Calculated properties

crystal & symmetry & system & method & remark & result \\
\hline
Al5Mo & R-3c, No. 167 & - & LAK & not checked against measurements & Fermi surface area (both spin channels included) 14.2 Å⁻²; vF (Fermi-surface average) 7.01 ×10⁵ m/s; density of states at the Fermi level 0.234 states/(eV atom) \\
gas-phase reaction CH3CH2SH + Si(OH)3(Si(OH)3) → SiH(OH)3 + Si(OH)3(SCH2CH3) & - & second reactant: a molecular model of an oxygen vacancy, which is an Si-Si bond; surface modeled: silica & ωB97M-V//ωB97X-D3(BJ) & not checked against measurements & 298 K activation enthalpy for the singlet channel measured from the separated-reactant asymptote 162.6 kJ/mol \\